According to optB88-vdW, C-site B in α-YC2 (1 in 16) has a density of states within about 0.4 eV of the Fermi level of 0.261 states/eV per atom.
According to DFT-PBEsol, Pt-site Zn (site 1 of 5) in orthorhombic Pt7Ag5 (space group Pmm2, #25) (1 in 21) has a density of states within about 0.4 eV of the Fermi level of 0.685 states/eV per atom.
At the DFT (r2SCAN) level, a tetragonal ScNi2P2(100) slab (space group I4/mmm, #139) (5.6 Å film) shows a density of states within about 0.2 eV of the Fermi level of 0.636 states/eV per atom.
According to mBEEF, the (100) surface of Hf3Al2 (space group P42/mnm) (15.0 Å film) has a work function of 3.84 eV.
According to B1WC, Ge substituting for Hg in HgTe (space group P3221) (1 in 12) has a calculated widest gap near the Fermi level of 1.253 eV and a calculated gap between filled and empty levels of 1.253 eV. When undoped HgTe (phase not stated) is measured, the band gap is 0.0 eV (zero-gap material).
According to DFT-PBEsol, monoclinic CaMg11Pd (space group C2/m, #12) has a density of states within about 0.4 eV of the Fermi level of 0.490 states/eV per atom.
At the rMS-RPBEl level, a neutral Ga-on-Rh antisite (4-fold site) in Ca2Rh3NiGa4 (space group P-4m2) (30-atom cell, from the pure elements) (remark: doubtful: it includes the strain energy of another functional's geometry) shows a formation energy of 1.24 eV.
At the DFT (r2SCAN) level, neutral interstitial Cu in cubic Ba2ZrTiO6 (space group Fm-3m, #225) (30-atom cell) shows a largest shift of a host atom of 0.486 Å.
At the hybrid DFT (HSE06) level, a triclinic InSeO3F(010) slab (space group P-1, #2) (12.4 Å film) shows a calculated smallest direct gap of 4.740 eV.
According to HLE16, a neutral K interstitial in KAgC2 (space group P4/mmm) (32-atom cell) has a calculated widest gap near the Fermi level of 3.741 eV and a calculated gap between filled and empty levels of 0.000 eV.
According to DFT-PBEsol, monoclinic Mn3Ir2Se8 (space group C2/m, #12) (remark: not the ground state) has a formation energy of -0.27 eV/atom.
According to DFT (r2SCAN), an orthorhombic CaMg5Ga2(010) slab (space group Immm, #71) (12.6 Å film) has a surface energy of 0.76 J/m2.
At the r²SCAN+SOC level, a tetragonal BaAu2(100) slab (space group I41/amd, #141) (8.9 Å film) shows a density of states within about 0.2 eV of the Fermi level of 0.435 states/eV per atom.
According to MVS, the (110) surface of CoCuAl2 (space group Fm-3m) (4.1 Å film) has a density of states within about 0.2 eV of the Fermi level of 0.789 states/eV per atom.
According to sX-LDA, a vacancy-ordered double perovskite Rb2ZrCl6(111) slab (space group Fm-3m, #225) (17.5 Å film) has a calculated band gap of 4.66 eV.
According to hybrid DFT (HSE06), a monoclinic KFeCl4(001) slab (space group P21/c, #14) (14.6 Å film) has a mean distance to the nearest neighbour of 2.385 Å, a distance between the film's outermost nuclei of 13.86 Å and a shortest distance between two atoms of 2.187 Å.
According to MACE-MPA-0+D3(BJ) (machine-learned potential), trigonal MgCd3Zn2S6 (space group P31m, #157) (remark: without LO-TO splitting) has a highest zone-center phonon frequency of 320 cm-1.
According to DFT-PBEsol, cubic Mn3IrSi (space group P213, #198) has a net magnetic moment of 1.19 μB/atom.
At the HISS level, trigonal ZrIrAs (space group P31m, #157) shows a density of states within about 0.4 eV of the Fermi level of 0.421 states/eV per atom.
At the vdW-DF3-opt2 level, Mo-site Ag in tetragonal TaMoN (space group P4/nmm, #129) (12.5% Ag) shows a density of states within about 0.4 eV of the Fermi level of 0.391 states/eV per atom.
At the DFT-PBEsol level, CuGaSn2O6 (space group R3) shows a density of states within about 0.4 eV of the Fermi level of 0.604 states/eV per atom.
According to DFT (r2SCAN), rhombohedral Ca3Lu4O9 (space group R3, #146) has a formation energy of -3.53 eV/atom.
At the DFT (LDA) level, Zr substituting for Ti in TiS3 (space group P21/m) (1 in 8) (remark: doubtful: it includes the strain energy of another functional's geometry) shows a substitution energy of -0.82 eV.
According to hybrid DFT (HSE06), rhombohedral Ni3CuS8 (space group R-3, #148) has a density of states within about 0.4 eV of the Fermi level of 0.447 states/eV per atom.